Calculated properties

formula, method, remark, log10 of the forward rate constant in s⁻¹ (200 °C), log10 of the forward rate constant in s⁻¹ (300 °C), log10 of the forward rate constant in s⁻¹ (400 °C), "log10 of the backward rate constant in s⁻¹ (300 °C, per site at unit coverages)"
the reaction Ru(cyclo[C(CH2CH2)CHCHCHCH])(EtCp)* → Ru(EtCp)* + cyclo[C(CH2CH2)CHCHCHCH]* on Ru(10-11), harmonic transition-state theory on r²SCAN+rVV10//rev-vdW-DF2, the same calculation in rev-vdW-DF2 missed its lab check on barriers, 10.1, 10.7, 11.0, 3.2